Calculations on the (310) facet of tetragonal hafnium arsenide Hf5As4 (I4/m, tetragonal) with DFT-r2SCAN yield a work function of 3.75 eV.
With DFT-r2SCAN, we obtain for the (010) facet of orthorhombic Ti4V2Ga2Ge4C3 (Cmc21, orthorhombic) a surface energy of 1.52 J/m2.